crystal; space group; case; functional; remark; result
2H-WSe2; P63/mmc; interstitial Al; r²SCAN+rVV10 with HSE06 band edges; "a lower state may be missing; such peaks were too low in GaN"; PL peak position for radiative electron capture by the +2 charge state 1.12 eV
amorphous InGaZnO4; -; "Zn atom (bonded to 5 O; 3.53 Å from the defect) at an O vacancy holding one H (charge -1; as H on metal; the missing O was bonded to 3 In and 1 Ga; nearest metals Ga at 1.5 Å, Zn at 1.9 Å, Ga at 2.2 Å, Zn at 3.2 Å and Ga at 3.3 Å)"; r2SCAN; "not checked against measurements; a learned potential made the glass; metals trap two of the electrons, and in HSE06 such forms are almost never as stable as charge +1; without the cell's charged background, about 0.2 eV higher per unit of positive charge; with the core hole its sign may differ"; "initial-state contribution to the Zn 1s binding energy shift from the average over Zn atoms in the defect-free film -0.06 eV; defect-induced initial-state shift in the Zn 1s binding energy of the same atom 0.02 eV"